Calculated properties

With r2SCAN, we obtain for BiTi6Zn (space group No. 187) an interband ε2 (3 eV) of 14 and an interband ε2 (5 eV) of 9.0. Calculations on AgNiTe4 (space group No. 10) with r2SCAN+rVV10 yield an interband ε2 (3 eV) of 9.1 and an interband ε2 (5 eV) of 4.5. Calculations on Mg4PtSn3 (space group No. 123) with r2SCAN yield an interband ε2 (0.5 eV) of 78, an interband ε2 (0.75 eV) of 61, an interband ε2 (1 eV) of 27, an interband ε2 (1.25 eV) of 29, an interband ε2 (1.5 eV) of 29 and an interband ε2 (2 eV) of 13. With r2SCAN+rVV10, we obtain for GaHf2Te (space group No. 63) an interband ε2 (0.5 eV) of 17, an interband ε2 (0.75 eV) of 14, an interband ε2 (1 eV) of 20, an interband ε2 (1.25 eV) of 21, an interband ε2 (1.5 eV) of 22 and an interband ε2 (2 eV) of 12.